Computed values

r2SCAN+U predicts that Ni and O on each other's sites in Ni3(O2)4 [R-3] (charge: 0) (remark: ends as another defect, in which an exchanged atom lies far from the site that it was given) has a site-exchange energy for two neighboring atoms of 1.98 eV.
r2SCAN predicts that the Ge–Sn antisite pair in zinc-blende Sn0.5Ge0.5 (charge: 0) has a site-exchange energy for two neighboring atoms of 0.16 eV.
r2SCAN predicts that the Al–Mg antisite pair in MgAl2SiN4 [I-42m, #121] (charge: 0) has a site-exchange energy for two neighboring atoms of 0.57 eV.
r2SCAN predicts that the Ge–Si antisite pair in ordered TiGe0.25Si1.75 [I212121, #24] (charge: 0) has a site-exchange energy for two neighboring atoms of -0.01 eV.
r2SCAN gives the Be–Tm antisite pair in TmBe13 [Fm-3c, #226] (charge: 0) (remark: ends as another defect, in which an exchanged atom lies far from the site that it was given) a site-exchange energy for two neighboring atoms of 5.74 eV.
r2SCAN gives the In–Te antisite pair in In2TeO6 [P321, #150] (charge: 0) a site-exchange energy for two neighboring atoms of 3.29 eV.
r2SCAN predicts that the Be–Ge antisite pair in ordered BeGeAs1.5P0.5 [C2, #5] (charge: 0) has a site-exchange energy for two neighboring atoms of 0.87 eV.
r2SCAN predicts that the Mg–Si antisite pair in MgSiAsP [Cc, #9] (charge: 0) has a site-exchange energy for two neighboring atoms of 1.91 eV.
r2SCAN+U gives the Si–V antisite pair in V2SiO4 [Pnma, #62] (charge: 0) a site-exchange energy for two neighboring atoms of 4.79 eV.
r2SCAN gives Ga and Pd on each other's sites in Pd7Ga3 [C2/m] (charge: 0) a site-exchange energy for two neighboring atoms of 1.26 eV.
r2SCAN predicts that the Fe–Mn antisite pair in Fe2MnAl [I4mm, #107] (charge: 0) has a site-exchange energy for two neighboring atoms of 0.11 eV.
r2SCAN gives the Sn–Y antisite pair in antiperovskite Y3SnC (charge: 0) a site-exchange energy for two neighboring atoms of 6.02 eV.
r2SCAN gives the B–P antisite pair in wurtzite BP (charge: 0) a site-exchange energy for two neighboring atoms of 2.55 eV.
r2SCAN+rVV10 predicts that the Pb–Sn antisite pair in PbSnTe2 [R-3m, #166] (charge: 0) has a site-exchange energy for two neighboring atoms of 0.01 eV.
r2SCAN gives the Cu–W antisite pair in Cu3WO6 [Pa-3, #205] (charge: 0) a site-exchange energy for two neighboring atoms of 3.57 eV.
r2SCAN gives the P–S antisite pair in YPS [Pnma, #62] (charge: 0) a site-exchange energy for two neighboring atoms of 2.64 eV.